Computed values

Within hybrid DFT (HSE06), SrCo2NiF8 (space group P2/m, monoclinic) (remark: not the ground state; doubtful) is found to have a CBM effective mass of 3.20 m_0. LaCeCu2Si2 (space group P-3m1, trigonal) was studied in DFT (r2SCAN), where its N(E) within ~0.2 eV of EF equals 0.631 states/eV per atom, its spin polarisation of the electronic states near the Fermi level equals 54.70 % and its highest spin moment of any atom equals 0.897 μB. Ca2ZnSb2 (space group C2/m, monoclinic) was studied in DFT-PBEsol, where its volume equals 26.3 Å³/atom. Within DFT (r2SCAN), LaRuGa3 (space group I4mm, tetragonal) is found to have a formation enthalpy of -0.55 eV atom⁻¹.